Simulation summary

NaLiZnTe2 (P3m1, No. 156) | DFT (r2SCAN) | reciprocal of the direction-averaged inverse hole effective mass 0.463 m₀ | Voigt–Reuss–Hill shear modulus 15.48 GPa | E_Hill 39.18 GPa | Poisson's ratio (Hill) 0.266 | polycrystalline longitudinal elastic wave velocity vl 3.307 km s⁻¹ | isotropic aggregate VS 1.868 km s⁻¹
AsSe2 (C2/m, No. 12), sheet, 2 layers | optB88-vdW | reciprocal of the direction-averaged inverse hole effective mass 0.236 m₀
YInSe3 (P3m1, No. 156), sheet, 1 layer | rVV10 (remark: doubtful: the gap is so narrow that the bands may be inverted) | reciprocal of the direction-averaged inverse hole effective mass 0.358 m₀
KTlCl2 (R3m, No. 160) | DFT (r2SCAN) (remark: doubtful) | reciprocal of the direction-averaged inverse hole effective mass 1.583 m₀